Computed values

DFT-r2SCAN gives YCo2GeP (I4mm) (remark: metallic, and in good metals electrons carry most of the heat) a bulk over shear modulus of 1.60, a longitudinal sound speed of 6.11 km/s, a transverse sound speed of 3.57 km/s, a mean sound speed of 3.95 km/s, a Debye temperature of 480 K and a minimum lattice thermal conductivity of 1.2 W/(m K).
r2SCAN+rVV10 predicts that Sr3LaAs3 (P213) has a bulk over shear modulus of 1.60, a longitudinal sound speed of 4.06 km/s, a transverse sound speed of 2.37 km/s, a mean sound speed of 2.63 km/s, a Debye temperature of 253 K and a minimum lattice thermal conductivity of 0.51 W/(m K).
DFT-r2SCAN predicts that YMg3Ni (P2_1/m, no. 11) (remark: metallic, and in good metals electrons carry most of the heat) has a bulk over shear modulus of 2.50, a longitudinal sound speed of 4.83 km/s, a transverse sound speed of 2.47 km/s, a mean sound speed of 2.76 km/s, a Debye temperature of 297 K and a minimum lattice thermal conductivity of 0.71 W/(m K).
DFT-r2SCAN predicts that La3Pd12Al (P4/mmm, no. 123) (remark: metallic, and in good metals electrons carry most of the heat) has a bulk over shear modulus of 2.93, a longitudinal sound speed of 4.27 km/s, a transverse sound speed of 2.07 km/s, a mean sound speed of 2.33 km/s, a Debye temperature of 266 K and a minimum lattice thermal conductivity of 0.69 W/(m K).
DFT-r2SCAN predicts that Fe2Pd3Pt (Cmmm) (remark: metallic, and in good metals electrons carry most of the heat) has a bulk over shear modulus of 2.77, a longitudinal sound speed of 4.85 km/s, a transverse sound speed of 2.40 km/s, a mean sound speed of 2.69 km/s, a Debye temperature of 330 K and a minimum lattice thermal conductivity of 0.91 W/(m K).
r2SCAN+rVV10 predicts that Nd3AgSiSe7 (P6_3, no. 173) has a bulk over shear modulus of 1.96, a longitudinal sound speed of 4.12 km/s, a transverse sound speed of 2.27 km/s, a mean sound speed of 2.53 km/s, a Debye temperature of 259 K and a minimum lattice thermal conductivity of 0.57 W/(m K).
r2SCAN+rVV10 gives Ba2SeF2 (Fddd) a bulk over shear modulus of 2.66, a longitudinal sound speed of 3.85 km/s, a transverse sound speed of 1.93 km/s, a mean sound speed of 2.16 km/s, a Debye temperature of 217 K and a minimum lattice thermal conductivity of 0.49 W/(m K).
DFT-r2SCAN predicts that Sc5Mg4Ag (P4/mmm, no. 123) (remark: metallic, and in good metals electrons carry most of the heat) has a bulk over shear modulus of 1.78, a longitudinal sound speed of 5.58 km/s, a transverse sound speed of 3.16 km/s, a mean sound speed of 3.52 km/s, a Debye temperature of 371 K and a minimum lattice thermal conductivity of 0.83 W/(m K).
r2SCAN+U predicts that CsCeMnO3 (Cmcm, no. 63) has a bulk over shear modulus of 2.66, a longitudinal sound speed of 3.59 km/s, a transverse sound speed of 1.79 km/s, a mean sound speed of 2.01 km/s, a Debye temperature of 220 K and a minimum lattice thermal conductivity of 0.54 W/(m K).
DFT-r2SCAN predicts that Ca2Pt7ZnP3 (I-4m2, no. 119) (remark: metallic, and in good metals electrons carry most of the heat) has a bulk over shear modulus of 3.03, a longitudinal sound speed of 4.41 km/s, a transverse sound speed of 2.11 km/s, a mean sound speed of 2.38 km/s, a Debye temperature of 277 K and a minimum lattice thermal conductivity of 0.74 W/(m K).
DFT-r2SCAN predicts that NaP7 (I4_1/acd, no. 142) has a bulk over shear modulus of 1.74, a longitudinal sound speed of 3.96 km/s, a transverse sound speed of 2.26 km/s, a mean sound speed of 2.51 km/s, a Debye temperature of 259 K and a minimum lattice thermal conductivity of 0.57 W/(m K).
DFT-r2SCAN predicts that Sc5Ir4Zn (P4/mmm, no. 123) (remark: metallic, and in good metals electrons carry most of the heat) has a bulk over shear modulus of 1.89, a longitudinal sound speed of 4.93 km/s, a transverse sound speed of 2.75 km/s, a mean sound speed of 3.06 km/s, a Debye temperature of 355 K and a minimum lattice thermal conductivity of 0.88 W/(m K).